CuBaO₆I in P312, S_O defect, doped with 2.08% sulfur by r2SCAN+D3(BJ) => total magnetization of the cell 16 μB, maximum local spin moment 1.012 μB
SrGeF₆ (strontium hexafluorogermanate) in R3̄, V_Ge× defect, 32-site supercell by GGA-PBEsol => total magnetization of the cell 2 μB, maximum local spin moment 0.820 μB
Bi2O2S in Pnnm, (001) surface, 9.5 Å film by r²SCAN => CBM depth below vacuum 4.03 eV
Heusler FeCo₂Si, Pd_Fe defect, 1 of 8 replaced by TASK (remark: doubtful) => total magnetization of the cell 42.16 μB
Sn₅Te₆ in C2/m, I_Te defect (site 1 of 2), 1 of 18 replaced by MS-PBEl (remark: doubtful: it includes the strain energy of another functional's geometry) => ΔE_sub -0.31 eV
AgAuMg₂ (110) surface in Fm3̄m, 6.9 Å thick film by HSEsol => theoretical E_gap 0.00 eV
Zn₆S₃Se₂Te in P3m1, V_S× defect (site 3 of 3), 36-site supercell by HSE => theoretical largest energy gap near the Fermi level 1.051 eV, theoretical E_gap (HOMO-LUMO) 1.051 eV
BiCuSr in Cmcm by r²SCAN => theoretical E_gap 0.00 eV